Simulation summary

Task: estimate the mBJ result for MgMnMo<sub>2</sub>O<sub>8</sub> (P2) (+1% (010) biaxial strain, out-of-plane dimension fixed).
Answer: magnetic moment per atom 0.42 μB/atom

Q: What does DFT (r2SCAN) give for Hf<sub>3</sub>V<sub>4</sub>N<sub>7</sub> (C2/m) (at the lattice parameters of Hf<sub>3</sub>Nb<sub>4</sub>N<sub>7</sub>)?
A: The bulk modulus B<sub>0</sub> is 140 GPa.

Task: estimate the DFT-PBEsol result for Ti2FeCo2 (Immm) (-1% uniaxial strain along [001]).
Answer: first-shell Fe bond distance (max.) 2.306 Å and mean transverse strain ε<sub>trans</sub> 0.291 %

Q: What does N12 give for PbGeAs<sub>2</sub> (Fdd2) (remark: doubtful: it relaxed to a cell whose proportions differ from the given one's by over 8%)?
A: The V/N is 26.0 Å³/atom.

Q: What does optB88-vdW give for Sc<sub>2</sub>Ir<sub>3</sub>In<sub>2</sub> (R3m)?
A: The computed energy gap is 0.00 eV.

Q: What does EAM (force field) give for Fe<sub>2</sub>Pt<sub>3</sub>Ni<sub>3</sub> (Cm)?
A: The minimum optical phonon frequency ω<sub>min</sub> at the Γ point (imaginary modes negative) is 59.23 cm⁻¹.

Task: estimate the r2SCAN+D4 result for C2H8ClN5O (P-1).
Answer: directionally averaged hole effective mass (harmonic mean) 3.854 m_0

Task: estimate the HSEsol result for L10 AuCu (+0.8% strain applied along the [110] axis) (remark: doubtful).
Answer: mean magnitude of the group velocity on the Fermi surface 10.99 10⁵ m/s

Q: What does hybrid DFT (HSE06) give for Hf<sub>3</sub>Sc<sub>3</sub>CoSb<sub>2</sub> (P-62m)?
A: The DOS within ~0.2 eV of E<sub>F</sub> is 0.913 states/eV per atom.

Task: estimate the G0W0+BSE result for Li2BaSiO4 (I-42m) (-1% biaxial strain in the (100) plane).
Answer: optical reflectance for 589 nm light 8.116 % and refractive index at a wavelength of 589 nm 1.797

Task: estimate the hybrid DFT (HSE06) result for Ba<sub>2</sub>MnIn<sub>2</sub>O<sub>6</sub> (R-3m).
Answer: computed energy gap 0.75 eV

Q: What does DFT (r2SCAN) give for Pt<sub>2</sub>Si<sub>3</sub> (P6<sub>3</sub>/mmc) (+2% (10-10) biaxial strain) (remark: doubtful)?
A: The energy relative to the unstrained structure is 10.24 meV atom⁻¹.

Q: What does r2SCAN+D3(BJ) give for Cs<sub>2</sub>Hg<sub>2</sub>S<sub>3</sub> (C2/m) (remark: doubtful: it includes the strain energy of another functional's geometry)?
A: The heat of formation is -0.80 eV atom⁻¹.

In experiments on ZrMo2O8 (phase not stated) at ambient pressure, the density is 3.9 g/cm³.
Q: What does rev-vdW-DF2 give for ZrMo<sub>2</sub>O<sub>8</sub> (P-3m1) (pressurized to 6 GPa)?
A: The calculated density is 4.918 g/cm³, the mean NN distance is 1.792 Å, the smallest first-neighbour distance of molybdenum is 1.726 Å, the first-shell Mo bond distance (max.) is 1.791 Å and the relative change in volume ΔV/V<sub>0</sub> is -22.24 %.

Q: What does DFT (r2SCAN) give for V<sub>3</sub>B<sub>2</sub> (P4/mbm) (-0.8% (001) biaxial strain)?
A: The strain perpendicular to the (001) plane is 0.457 %.

Task: estimate the r2SCAN+D3(BJ)-ATM result for V<sub>3</sub>Te (I-42m).
Answer: DOS within ~0.4 eV of E<sub>F</sub> 0.917 states/eV per atom

Task: estimate the r2SCAN+rVV10 result for WSiSe (P4/nmm).
Answer: DOS within ~0.2 eV of E<sub>F</sub> 0.365 states/eV per atom

Q: What does mBEEF give for CoPt<sub>2</sub>Al<sub>2</sub> (Imm2) (remark: doubtful: it includes the strain energy of another functional's geometry)?
A: The heat of formation is -0.56 eV atom⁻¹.

Q: What does r2SCAN+D3(BJ) give for C2H12F6N2Si (C2/c) (at 3 GPa)?
A: The minimum optical phonon frequency ω<sub>min</sub> at the Γ point (imaginary modes negative) is 41.09 cm⁻¹.

Q: What does PBEsol+DMFT give for MgMo<sub>2</sub>O<sub>4</sub> (Imma)?
A: The largest persistent d-electron local moment in the paramagnet is 0.421 μ_B and the max. d-shell μ<sub>inst</sub> is 1.775 μ_B.

Q: What does PET-OMat-S (machine-learned potential) give for BaSrMgS<sub>2</sub>I<sub>2</sub> (Cmmm)?
A: The bulk modulus B<sub>0</sub> is 31 GPa.

Q: What does DFT (LDA) give for MgAu2F12 (P-4m2)?
A: The computed direct band gap is 1.326 eV.

Task: estimate the PET-OMat-S (machine-learned potential) result for Ti<sub>2</sub>Ag<sub>3</sub> (I4/mmm) (remark: without LO-TO splitting).
Answer: ω<sub>max</sub>(Γ) 194 cm⁻¹

Task: estimate the DFT-PBEsol result for SrTiSb<sub>2</sub> (R-3m).
Answer: heat of formation -0.67 eV atom⁻¹

Q: What does rVV10 give for AsSCl (P-1)?
A: The V/N is 24.5 Å³/atom.

Q: What does SCAN give for Hf<sub>2</sub>OsIn (P4/mmm) (remark: doubtful: it includes the strain energy of another functional's geometry)?
A: The heat of formation is -0.53 eV atom⁻¹.

Q: What does DFT (r2SCAN) give for PbSnSeTe (Pmm2)?
A: The first-shell Pb bond distance (max.) is 3.279 Å.

Task: estimate the SCAN+rVV10 result for ordered Hf<sub>0.5</sub>Zr<sub>0.5</sub>Fe<sub>2</sub> (P-3m1) (remark: doubtful: it includes the strain energy of another functional's geometry).
Answer: heat of formation -0.26 eV atom⁻¹

Task: estimate the DFT-PBEsol result for Fe6InSb (P4/mmm).
Answer: minimum optical phonon frequency ω<sub>min</sub> at the Γ point (imaginary modes negative) 116.5 cm⁻¹

Q: What does hybrid DFT (HSE06) give for Mn<sub>5</sub>Fe<sub>2</sub>Ni<sub>7</sub> (P4/mmm)?
A: The magnetic moment per atom is 2.39 μB/atom.

Q: What does PET-OMat-S (machine-learned potential) give for FeCoNi<sub>3</sub> (Imm2) (remark: without LO-TO splitting)?
A: The ω<sub>max</sub>(Γ) is 268 cm⁻¹.

Task: estimate the DFT-PBEsol result for Cs<sub>2</sub>KInH<sub>4</sub> (Cm).
Answer: heat of formation -0.17 eV atom⁻¹